DFT results

ordered PtS0.5Se0.75Te0.75 (P3m1) by r2SCAN+D3(BJ) -> calculated band gap 0.0 eV
Cu2ZnSnS4 (I-4), -0.8% biaxial strain in the (001) plane by GGA-PBE -> calculated band gap 0.2 eV
ordered W0.75Mo0.25S1.75Te0.25, atomically thin sheet, strained +1.2% along both in-plane axes by PW91 -> calculated band gap 1.3 eV
ReMo2 (Fmmm), (001) plane strained biaxially by -1% by LDA (VWN) -> calculated band gap 0.0 eV; vs experiment: unstrained ReMo2 (phase not stated): band gap = 0 eV (a metal, no gap)
Sn2Ge5Si5 (P3m1), +2% uniaxial deformation along [11-20] by TASK (remark: doubtful: so small a gap may close between the k-points) -> calculated band gap 0.0 eV
Pb3S2Se (P-3m1), (0001) plane strained biaxially by -0.8% by HSE -> calculated band gap 0.3 eV
GaHF2 (P4/mmm), on the lattice of ScHF2 by GGA-PBE -> calculated band gap 0.0 eV
Y3LaO6 (R3), (0001) plane strained biaxially by +2.4% by HSE06@PBE -> calculated band gap 5.7 eV